At the the study of a defect (r2SCAN, against HSE06's band edges, with one trapped carrier's self-interaction removed) level, the point defect Ga_Ge in tetragonal NaSr₂Y₂Ge₂O₈(AsO₄) [#142] shows a dopant's formation energy in mid-gap of 0.88 eV.
At the the study of a defect (r2SCAN, against HSE06's band edges, with one trapped carrier's self-interaction removed) level, Li on Zn's site in Mg2CdZn7Te2O16 [C2221] shows a dopant's formation energy in mid-gap of 0.85 eV.
According to the study of a defect (r2SCAN, against HSE06's band edges), Ca on Y's site in Y3SbO6 [I213] has a dopant's formation energy in mid-gap of -0.46 eV.
At the the study of a defect (r2SCAN+rVV10, against HSE06's band edges, with one trapped carrier's self-interaction removed) level, the point defect Li_Be in orthorhombic BePdI₄ [#72] shows a dopant's formation energy in mid-gap of 1.04 eV.
At the the study of a defect (r2SCAN, against HSE06's band edges) level, the point defect Be_Al in monoclinic Al₃S₄Cl [#5] shows a dopant's formation energy in mid-gap of 0.55 eV.
At the the study of a defect (r2SCAN, against HSE06's band edges, with one trapped carrier's self-interaction removed) level, the point defect B_C in rhombohedral Sc₂(CO₃)₃ [#167] shows a dopant's formation energy in mid-gap of 0.29 eV.
According to the study of a defect (r2SCAN, against HSE06's band edges, with one trapped carrier's self-interaction removed), the point defect B_Si in orthorhombic RaGeSi₅N₈ [#31] has a dopant's formation energy in mid-gap of 1.26 eV.
According to the study of a defect (r2SCAN, against HSE06's band edges, with one trapped carrier's self-interaction removed), Be on Al's site in Cs3RbTlAl3S8 [P-1] has a dopant's formation energy in mid-gap of 0.67 eV.
At the the study of a defect (r2SCAN, against HSE06's band edges) level, the point defect Na_Sr in monoclinic Sr₅Bi₂SnO₁₂ [#14] shows a dopant's formation energy in mid-gap of 1.51 eV.
At the the study of a defect (r2SCAN+rVV10, against HSE06's band edges) level, Sn on Sb's site in MgSb2S4 [Pnma] shows a dopant's formation energy in mid-gap of 0.46 eV.